Computed values

RPBE on r2SCAN geometries gives the recoil ejection of SiI from the surface of Si(100)(2×1) with H–Si–Si–H dimers after replacement of H by I to a coverage of 1.7 × 10¹⁴ atoms/cm² (entire SiI fragment knocked perpendicularly away from the surface, initially held by 3 Si–Si bonds with its Si atom 2.28 Å lower than the highest atom, lateral cell area 1.18 nm², 0 K) (remark: the same calculation in r2SCAN missed its lab check on differences between elements' cohesive energies) a frozen-atom removal energy (to take neutral SiI far away with every atom frozen) of 5.64 eV.

PBEsol on r2SCAN geometries gives the recoil ejection of F from the surface of fluorinated m-HfO2(-111) slab with F coverage of 18.3 nm⁻² (F recoil perpendicular to and away from the surface, outermost site, 1 F–Hf surface bond, cell area 1.31 nm², 0 K) (remark: not checked against measurements) a frozen-atom removal energy (to take neutral F far away with every atom frozen) of 7.45 eV.

r²SCAN gives the recoil ejection of H2O from the surface of α-cristobalite SiO2(101) with a single-silanol density of 4.9 nm⁻², plus 0.6 HCl/nm² (centre-of-mass kick of H2O away from the surface along its normal, not covalently bonded, O lying 0.34 Å below the highest atom, 1.63 nm² cell, 0 K) (remark: not checked against measurements) a frozen-atom removal energy (to take neutral H2O far away with every atom frozen) of 0.70 eV.